Calculated properties

Crystal	Symmetry	System	Method	Remark	Result
Suzuki phase Na6CdCl8	-	point defect Na(i)^{0}, 30-atom supercell	rSCAN	doubtful	net μ_spin per cell 0.000 μ_B; largest single-site spin moment (m_max) 0.000 μ_B
ordered SnSe0.5Te0.5(11-20) slab	R-3m	t_film = 8.6 Å	DFT-PBE	-	conduction band minimum below the vacuum level 3.93 eV
Nb2SeS3Br4	Cm	-	r²SCAN+D3(BJ)	-	mean interlayer spacing ⟨d⟩ 6.473 Å
B20 cobalt monosilicide(001) slab	-	t_film = 6.6 Å	MACE-MPA-0 (machine-learned potential)	-	E_surf 1.98 J m-2
PbSnSeTe	R3m	(11-20) surface, 4.4 Å film	DFT (r2SCAN)	-	calculated Eg (direct) 1.363 eV
ordered AlP0.2As0.8	P1	point defect V(Al)^{0} (site 3 of 5), 30-atom supercell	DFT-PBE	doubtful: the moment doesn't fit the electron count, so bands are partly filled on this k-mesh	net μ_spin per cell 1.128 μ_B; largest single-site spin moment (m_max) 0.155 μ_B
Cs3Sn2PbI9	P-3m1	-	SevenNet-0 (machine-learned potential)	doubtful: the cell and its end members may not have kept one structure	ΔE_mix vs. Pm-3m CsSnI3 and Pm-3m CsPbI3 0.917 meV per atom
In2GaAlN4(010) slab	Cm	t_film = 8.4 Å	HSE06@PBE	-	calculated electronic band gap 1.88 eV